{"compound": "Ba3Au4In2Ga2", "space_group": "P-3m1", "method": "r²SCAN", "Au–Ga nearest-neighbor distance [Å]": 2.70, "Au–In nearest-neighbor distance [Å]": 2.78, "Ba–Au nearest-neighbor distance [Å]": 3.40}
{"compound": "ZrAu", "space_group": "P4/nmm, #129", "method": "r²SCAN", "computed band-gap energy (incl. SOC) [eV]": 0.00}
{"compound": "Mg₅PdZn₄", "space_group": "P4/mmm, #123", "method": "r²SCAN", "ρλ along the worst axis [×10⁻¹⁶ Ω m²]": 12.4}
{"compound": "K₂Mg₅Sn₃", "space_group": "I4/mmm, #139", "method": "HSE", "computed E_gap [eV]": 0.00}
{"compound": "RhCuZnGa", "space_group": "F4̄3m, #216", "method": "r²SCAN", "mean Rh Bader volume [Å³]": 17.3, "mean Cu Bader volume [Å³]": 11.9, "mean Zn Bader volume [Å³]": 11.2, "mean Ga Bader volume [Å³]": 12.2}
{"compound": "TlHg2PdF8", "space_group": "P-1", "method": "r²SCAN", "conduction-band effective mass 27° off the ac-plane normal [m₀]": 6.2, "effective electron mass at 3° to the [11̄1] direction [m₀]": 10, "effective electron mass at 24° to the [101̄] direction [m₀]": 23}
{"compound": "MnAl₂I₂Cl₆", "space_group": "C2/m, #12", "method": "r2SCAN+U+rVV10", "valence-band separation Ev1 − Ev2 within the VBM spin channel [eV]": 0.11}
{"compound": "Ba₃AlS₄Br", "space_group": "Pnma, #62", "method": "r2SCAN+rVV10", "Al–S nearest-neighbor distance [Å]": 2.21, "Ba–S nearest-neighbor distance [Å]": 3.03, "Ba–Br nearest-neighbor distance [Å]": 3.27}
{"compound": "Hf3ZrZn8", "space_group": "P3m1", "method": "r²SCAN", "logarithmic derivative of the magnetic moment with respect to volume": 0.34, "bulk modulus under hydrostatic loading [GPa]": 120}
{"compound": "Ag₅CuF₈", "space_group": "I4̄, #82", "method": "r2SCAN shifted to the HSE06 gap", "no(589 nm)": 1.81, "index of refraction along c at a wavelength of 589 nm": 1.40}
{"compound": "ScZr₄Zn", "space_group": "P4/mmm, #123", "method": "r²SCAN", "mean Sc Bader volume [Å³]": 15.7, "mean Zr Bader volume [Å³]": 23.6, "mean Zn Bader volume [Å³]": 21.1}
{"compound": "Sc₈C₃OSe₃", "space_group": "R3̄m, #166", "method": "r²SCAN", "EFG Vzz (Se) [×10²¹ V/m²]": -6.48, "EFG asymmetry (Se)": 0.56}
{"compound": "Sc₂TiP₃", "space_group": "C2/m, #12", "method": "r²SCAN", "ρλ along the worst axis [×10⁻¹⁶ Ω m²]": 20.6}
{"compound": "Li₅GaGe₂O₈", "space_group": "P2₁, #4", "method": "r²SCAN", "computed smallest direct gap [eV]": 3.85}
{"compound": "BaPd₄BiAs₂", "space_group": "P4/mmm, #123", "method": "r²SCAN", "intensity reflection coefficient at 450 nm [%]": 40, "intensity reflection coefficient at 550 nm [%]": 53, "intensity reflection coefficient at 633 nm [%]": 64, "intensity reflection coefficient at 650 nm [%]": 66}
{"compound": "SrMgGe2", "space_group": "Pnma", "method": "r²SCAN", "average imaginary part of the interband relative permittivity (800–2500 nm)": 20}
{"compound": "Ca₂YAg₃", "space_group": "P4/mmm, #123", "method": "r²SCAN", "remark": "metallic, and in good metals electrons carry most of the heat", "electronic thermal conductivity from the Wiedemann–Franz law at room temperature [W/(m·K)]": 41, "ratio of bulk to shear moduli (K/G)": 2.46, "vl [km s⁻¹]": 3.64, "transverse elastic wave velocity vt [km s⁻¹]": 1.87, "Debye sound velocity vD [km s⁻¹]": 2.10, "Debye characteristic temperature [K]": 214, "minimum lattice thermal conductivity κ_min [W/(m·K)]": 0.48}
{"compound": "Hf₂Cu₂GeSiAs₂", "space_group": "P4̄m2, #115", "method": "r²SCAN", "bulk modulus [GPa]": 133}
{"compound": "Mo₃Te₂Se₄", "space_group": "P3m1, #156", "method": "r2SCAN+rVV10", "energy separation between the two highest valence bands [eV]": 0.66}
{"compound": "K₅GaO₄", "space_group": "Pmmn, #59", "method": "r2SCAN shifted to the HSE06 gap", "direct absorption onset at α = 1 μm⁻¹ [eV]": 3.78, "computed optical absorption onset relative to Eg [eV]": 0.33, "direct absorption onset at α = 10 μm⁻¹ [eV]": 4.28, "absorption coefficient at 589 nm from direct transitions [per μm]": 0.00, "limiting efficiency of a 0.5-micrometre-thick solar cell based on the direct absorption spectrum [%]": 0.3}
{"compound": "TiTa₂Se₆", "space_group": "C2/m, #12", "method": "r2SCAN+rVV10", "formation energy from the elements [eV per atom]": -1.04}
{"compound": "V₄InAlN₂", "space_group": "P6̄m2, #187", "method": "r²SCAN", "V 3d partial density of states at the Fermi level per eV per V atom": 0.94, "In 5s partial density of states at the Fermi level per eV per In atom": 0.015, "In 5p partial density of states at the Fermi level per eV per In atom": 0.071, "Al 3p partial density of states at the Fermi level per eV per Al atom": 0.098, "N 2p partial density of states at the Fermi level per eV per N atom": 0.073}
{"compound": "Y3MnTe", "space_group": "P21/m", "method": "r2SCAN+rVV10", "remark": "metallic, and in good metals electrons carry most of the heat", "ratio of bulk to shear moduli (K/G)": 1.81, "vl [km s⁻¹]": 4.25, "transverse elastic wave velocity vt [km s⁻¹]": 2.40, "Debye sound velocity vD [km s⁻¹]": 2.67, "Debye characteristic temperature [K]": 264, "minimum lattice thermal conductivity κ_min [W/(m·K)]": 0.56}
{"compound": "Hf2MnPt", "space_group": "P4/mmm", "method": "r²SCAN", "size of the spin moment per hafnium atom with spin-orbit interaction included [Bohr magnetons]": 0.31, "size of the spin moment per manganese atom with spin-orbit interaction included [Bohr magnetons]": 3.14, "total ms (with SOC) [μB per formula unit]": 2.13}
{"compound": "V₃CrAl", "space_group": "C2/m, #12", "method": "r²SCAN", "V/N [Å³ per atom]": 13.7}
{"compound": "Cs₈Ga₁₁Cl", "space_group": "R3̄c, #167", "method": "r2SCAN shifted to the HSE06 gap", "long-wavelength index of refraction": 3.19, "high-frequency dielectric constant": 10.2, "RI at 589 nm": 4.28, "long-wavelength birefringence": 0.039, "Δn(589 nm)": 0.915, "direct absorption onset at α = 1 μm⁻¹ [eV]": 1.36}
{"compound": "CaSc₄Cu₅", "space_group": "P4/mmm, #123", "method": "r²SCAN", "ρλ along the worst axis [×10⁻¹⁶ Ω m²]": 22.0}
{"compound": "CaLaPuO₆", "space_group": "P3̄1c, #163", "method": "r2SCAN+U", "mean Ca Bader volume [Å³]": 11.9, "mean La Bader volume [Å³]": 19.9, "mean Pu Bader volume [Å³]": 13.0, "mean O Bader volume [Å³]": 15.9}
{"compound": "Ba₂RhCu", "space_group": "P6₃/mmc, #194", "method": "r2SCAN+rVV10", "V/N [Å³ per atom]": 34.6}
{"compound": "MgZr2Nb", "space_group": "P4/mmm", "method": "r²SCAN", "CIE 1976 lightness": 78, "CIELAB a*": -5, "colour coordinate b*": 0.00, "chroma C*": 5}
{"compound": "NiRhPdGa", "space_group": "F4̄3m, #216", "method": "r²SCAN", "CIE 1976 lightness": 81, "CIELAB a*": -3, "colour coordinate b*": 4, "chroma C*": 5}
{"compound": "Rb₈Au₅Br", "space_group": "I4̄, #82", "method": "r²SCAN", "V/N [Å³ per atom]": 39.6}